Calculated properties

| crystal | space group | case | theory | result |
|---|---|---|---|---|
| In4PBi3 | Amm2 | -0.5% uniaxial strain along [010] | DFT (LDA) | length of lattice vector a 4.394 angstrom; lattice parameter b 10.81 angstrom; lattice parameter c 8.845 angstrom; density 8.827 g/cm3; average nearest-neighbor distance ⟨dNN⟩ 2.865 angstrom; shortest bond length from P to its first coordination sphere 2.674 angstrom |
| RuCoPd2Si8 | #99 | - | DFT-PBEsol | length of lattice vector a 3.847 angstrom; lattice parameter c 11.86 angstrom; density 5.652 g/cm3; average nearest-neighbor distance ⟨dNN⟩ 2.387 angstrom; shortest bond length from Si to its first coordination sphere 2.286 angstrom; d_max from Si to its first coordination shell 2.953 angstrom |